NaCuVO4 in Cmcm
functional: PBE
density of states within about 0.4 eV of the Fermi level: 0.453 states/eV per atom
largest spin moment on one atom: 0.001 μB

WTa3SeTe7 in Pm
functional: optB88-vdW
density of states within about 0.4 eV of the Fermi level: 0.601 states/eV per atom

NbTaV2O8 in Pm, +1% (001) biaxial strain
functional: PBE
density of states within about 0.4 eV of the Fermi level: 0.398 states/eV per atom
spin polarisation near the Fermi level: 76.24 %
largest spin moment on one atom: 1.790 μB
energy relative to the unstrained cell: 1.780 meV/atom
mean in-plane stress, positive in tension: 2.568 GPa

hexagonal Laves phase NbFe2, +1% (0001) biaxial strain
functional: WC
density of states within about 0.4 eV of the Fermi level: 1.402 states/eV per atom
spin polarisation near the Fermi level: -5.41 %
largest spin moment on one atom: 1.355 μB

MnAu in Pm-3m, +1% uniaxial strain parallel to [001]
functional: vdW-DF
density of states within about 0.4 eV of the Fermi level: 0.623 states/eV per atom
largest spin moment on one atom: 4.198 μB
energy relative to the unstrained cell: 0.214 meV/atom
uniaxial stress, positive in tension: 0.305 GPa
experiment: unstrained MnAu (phase not stated): ordered moment 4.6 μB (for Mn, neutron diffraction)

TaNb2CuAl7 in Cm
functional: PBE
remark: doubtful: the average over energy may be far from the value at the Fermi level itself, and can even change the other way
density of states within about 0.4 eV of the Fermi level: 0.406 states/eV per atom

LuPtBi in P42/mmc
functional: PBE
density of states within about 0.4 eV of the Fermi level: 0.472 states/eV per atom

Pd2Na in P63/mmc
functional: PBE
density of states within about 0.4 eV of the Fermi level: 0.631 states/eV per atom

Ga2B4N3P3 in P3m1
functional: rev-vdW-DF2
density of states within about 0.4 eV of the Fermi level: 0.179 states/eV per atom

TiRu3O8 in C2/m
functional: PBE
density of states within about 0.4 eV of the Fermi level: 0.722 states/eV per atom

Sn5CdO6 in P4mm
functional: r2SCAN+D3(BJ)
density of states within about 0.4 eV of the Fermi level: 0.145 states/eV per atom

titanium(II) selenide in Pm-3m
functional: PBEsol
density of states within about 0.4 eV of the Fermi level: 0.614 states/eV per atom